- Fr3CsAt4 (Im-3m): r2SCANh energy relative to the composition-weighted average of FrAt and CsAt in their Pm-3m forms 0.647 meV atom⁻¹